Computed values

Compound, Symmetry, Case, Functional, Result
BaSnNb2O6 (barium tin niobium oxide), "P4/mmm, No. 123", "(001) biaxial strain, ε = -2%", GGA-PBEsol, density of states within about 0.2 eV of the Fermi energy 0.303 states/eV per atom; mean in-plane stress σ∥ (positive = tensile) -9.008 GPa
PtCdSeTe, "P4/mmm, No. 123", -, r2SCAN meta-GGA, density of states within about 0.2 eV of the Fermi energy 0.321 states/eV per atom